First-principles data

formula; functional; remark; reaction energy E_rxn, non-interacting separate adsorbates [eV]
elementary step HCHO* + * → CH₂* + O* on RuAl(100) with Al termination; optB88-vdW//rev-vdW-DF2; not checked against measurements; -0.58